Simulation summary

SnTi$_3$ [#59]
functional: r2SCAN
net magnetic moment μ: 0.00 μB per atom

AlV$_2$ [#139]
functional: r2SCAN
net magnetic moment μ: 0.00 μB per atom

Co3Ti3Te2O16 [Cm]
functional: r²SCAN+U
net magnetic moment μ: 0.12 μB per atom

CsTi(SO4)2 [P-1]
functional: r²SCAN+U
net magnetic moment μ: 0.08 μB per atom

Co$_5$LaP$_2$ [#71]
functional: r2SCAN
net magnetic moment μ: 0.30 μB per atom

Cu4CrTe4 [I-42m]
functional: r2SCAN
net magnetic moment μ: 0.29 μB per atom

PuRb$_2$I$_2$Br$_4$ [#12]
functional: r²SCAN+U
net magnetic moment μ: 0.00 μB per atom

Ti$_2$LaBaO$_5$ [#123]
functional: r²SCAN+U
net magnetic moment μ: 0.00 μB per atom

Eu$_2$TlSe$_3$ [#71]
functional: r²SCAN+rVV10
net magnetic moment μ: 2.21 μB per atom

NpAg$_2$Rb$_2$S$_4$ [#12]
functional: r²SCAN+rVV10
net magnetic moment μ: 0.00 μB per atom

La4Sc [I4/mmm]
functional: r2SCAN
net magnetic moment μ: 0.14 μB per atom

OsAcRa$_2$O$_6$ [#225]
functional: r2SCAN
net magnetic moment μ: 0.00 μB per atom

Cu$_2$PtLa$_5$ [#140]
functional: r2SCAN
net magnetic moment μ: 0.24 μB per atom

ordered CrAs$_{0.5}$P$_{0.5}$ [#59]
functional: r2SCAN
net magnetic moment μ: 0.00 μB per atom

K2VBr4F2 [I4/mmm]
functional: r²SCAN+U+rVV10
net magnetic moment μ: 0.00 μB per atom

RuPd8 [I4/mmm]
functional: r2SCAN
net magnetic moment μ: 0.62 μB per atom